the reaction 6 Pt(CH2CHCH2)2(g) + 5 SiH3N(CH3)2(g) → Pt6Si5(s) + 12 CH3CHCH2(g) + 4 HN(CH3)2(g) + CH3NCH2(g) by r2SCAN+rVV10//rev-vdW-DF2 (remark: this method missed its lab check, putting depositions too far uphill) => reaction energy (electronic) -18.18 eV, ΔG_rxn (200 °C, each gas at 1 bar) -22.26 eV, ΔG_rxn (300 °C, each gas at 1 bar) -23.29 eV, ΔG_rxn (400 °C, each gas at 1 bar) -24.29 eV
reaction 4 AlH3(N(CH3)3)(g) + RuOF4(g) → Ru(s) + 4 AlF(g) + 4 N(CH3)3(g) + 5 H2(g) + H2O(g) by RPBE//rev-vdW-DF2 (remark: this method missed its lab check, putting depositions too far uphill) => reaction energy (electronic) -5.18 eV, ΔG_rxn (200 °C, each gas at 1 bar) -11.18 eV, ΔG_rxn (300 °C, each gas at 1 bar) -12.38 eV, ΔG_rxn (400 °C, each gas at 1 bar) -13.57 eV
reaction 6 MoOCl3(g) → Mo(s) + 4 MoOCl4(g) + MoO2Cl2(g) by rev-vdW-DF2 (remark: this method missed its lab check, putting depositions too far uphill) => reaction energy (electronic) -1.16 eV, ΔG_rxn (200 °C, each gas at 1 bar) 0.78 eV, ΔG_rxn (300 °C, each gas at 1 bar) 1.17 eV, ΔG_rxn (400 °C, each gas at 1 bar) 1.56 eV
reaction Rh(C2H4)2Cp(g) + 9/2 N2H4(g) → Rh(s) + 9 HCN(g) + 11 H2(g) by optB88-vdW//rev-vdW-DF2 (remark: this method missed its lab check, putting depositions too far uphill) => reaction energy (electronic) 9.04 eV, ΔG_rxn (200 °C, each gas at 1 bar) -3.45 eV, ΔG_rxn (300 °C, each gas at 1 bar) -5.45 eV, ΔG_rxn (400 °C, each gas at 1 bar) -7.48 eV
reaction Ti(CH3)Cl3(g) + 5/2 [AlCl3]2(g) + 15/2 H2(g) → Al3Ti(s) + Al(CH3)Cl2(g) + AlCl(g) + 15 HCl(g) by RPBE//rev-vdW-DF2 (remark: this method missed its lab check, putting depositions too far uphill) => reaction energy (electronic) 16.91 eV, ΔG_rxn (200 °C, each gas at 1 bar) 12.52 eV, ΔG_rxn (300 °C, each gas at 1 bar) 11.62 eV, ΔG_rxn (400 °C, each gas at 1 bar) 10.74 eV
reaction Co(acac)2(g) + 2 SiH3Cl(g) → CoSi2(s) + 3 C2H2(g) + 4 CO(g) + 6 H2(g) + 2 HCl(g), acac: acetylacetonate by r2SCAN+rVV10//rev-vdW-DF2 (remark: this method missed its lab check, putting depositions too far uphill) => reaction energy (electronic) 14.59 eV, ΔG_rxn (200 °C, each gas at 1 bar) 5.10 eV, ΔG_rxn (300 °C, each gas at 1 bar) 3.43 eV, ΔG_rxn (400 °C, each gas at 1 bar) 1.75 eV
the reaction NiCp(NO)(g) + SiH2Cl2(g) → NiSi(s) + 2/3 CpH(g) + 1/3 C2H2(g) + CO(g) + 1/6 H2(g) + 1/2 N2(g) + 2 HCl(g) by r2SCAN+rVV10//rev-vdW-DF2 (remark: this method missed its lab check, putting depositions too far uphill) => reaction energy (electronic) 0.33 eV, ΔG_rxn (200 °C, each gas at 1 bar) -1.65 eV, ΔG_rxn (300 °C, each gas at 1 bar) -2.02 eV, ΔG_rxn (400 °C, each gas at 1 bar) -2.40 eV
reaction Co(Me-amd)2(g) + 4/3 AlH(CH3)2(g) → CoAl(s) + 1/3 AlH2(Me-amd)(g) + 5/3 CH3CN(g) + 13/6 C2H4(g) + 5/3 HCN(g) + 25/6 H2(g), Me-amd: N,N'-dimethylacetamidinate by r2SCAN+rVV10//rev-vdW-DF2 (remark: this method missed its lab check, putting depositions too far uphill) => reaction energy (electronic) 4.10 eV, ΔG_rxn (200 °C, each gas at 1 bar) -1.46 eV, ΔG_rxn (300 °C, each gas at 1 bar) -2.41 eV, ΔG_rxn (400 °C, each gas at 1 bar) -3.36 eV